First-principles data

[RS-DDH] monoclinic Ba₂TiO₄, zirconium on the titanium site (Zr_Ti), on 1 of 4 sublattice sites: calculated largest spacing between adjacent energy levels near the Fermi level = 6.388 eV, calculated occupied-unoccupied gap = 6.388 eV
[optB88-vdW] Sc4Ga2CN (space group P-3m1), neutral N-on-Sc antisite (next to 3 C), 32-atom cell: density of states N(E) averaged over approximately E_F ± 0.4 eV = 0.557 states/eV per atom
[LDA] trigonal Ca1 Ge1 O6 Se1 (112̄0) (space group P312), film 4.9 angstroms in thickness: valence band maximum below the vacuum level = 6.54 eV
[r²SCAN] tetragonal Ba1 Ga2 Ni2 (1 0 0) (space group I4/mmm), film 8.3 angstroms in thickness: WF = 3.24 eV